First-principles data

Task: estimate the r2SCAN result for the selenium–carbon complex (SeS–CS) in 2H-moly disulfide (2H polytype, at the measured lattice, charge 0, atom: Se with 3 Mo at 2.55 Å, 1 C at 2.63 Å and 6 S at 3.22 Å, part of the defect).
Answer: ground-state Bader charge of Se -0.34 e